Computed values

Ta-Ir-Co compound TaIrCo [P6_3/mmc], (10-10) slab, 7.3 Å thick | hybrid DFT (HSE06) | density of states within about 0.2 eV of the Fermi energy: 0.236 states/eV per atom
Y2IrSi [Amm2], (010) surface, 6.2 Å film | r2SCAN+D3(BJ)-ATM+SOC | density of states within about 0.2 eV of the Fermi energy: 0.733 states/eV per atom
Sc4RhPt2Zn [R-3m], (10-10) surface, 6.6 Å film | hybrid DFT (HSE06) | density of states within about 0.2 eV of the Fermi energy: 0.487 states/eV per atom
La-Y compound La2Y3 [R-3m], (11-20) slab, 7.2 Å thick | DFT (r2SCAN) | density of states within about 0.2 eV of the Fermi energy: 1.521 states/eV per atom
Ba-Ag-Zn compound BaAgZn2 [R-3m], (11-20) slab, 4.5 Å thick | hybrid DFT (HSE06) | density of states within about 0.2 eV of the Fermi energy: 0.587 states/eV per atom
α′-Ag3In, (311) slab, 3.7 Å thick | DFT (PBEsol) (remark: doubtful) | density of states within about 0.2 eV of the Fermi energy: 0.480 states/eV per atom
Zr-Co-Ga compound Zr2CoGa3, (10-10) surface slab, about 9 Å thick, orientation given in the ordered crystal's axes, with aluminum in place of the outermost gallium | DFT (LDA) | density of states within about 0.2 eV of the Fermi energy: 0.902 states/eV per atom
Ir-In-Ga compound Ir5InGa4 [P4/mmm], (101) slab, 11.8 Å thick | BEEF-vdW (remark: doubtful) | density of states within about 0.2 eV of the Fermi energy: 0.428 states/eV per atom
Sr-La-Pt compound SrLa4Pt4 [I4/m] | r2SCAN+D3(BJ) | density of states within about 0.2 eV of the Fermi energy: 0.615 states/eV per atom
YRh2Ga2, (100) film, about 8 Å thick (on the ordered crystal's own axes) | DFT (r2SCAN) | density of states within about 0.2 eV of the Fermi energy: 0.463 states/eV per atom
Ca-La-Ni compound CaLa2Ni2 [Cmmm], (100) slab, 8.3 Å thick | N12 | density of states within about 0.2 eV of the Fermi energy: 0.944 states/eV per atom
Hf-Zr-Ag compound HfZrAg [I4mm], (110) slab, 11.3 Å thick | r2SCAN+SOC | density of states within about 0.2 eV of the Fermi energy: 1.077 states/eV per atom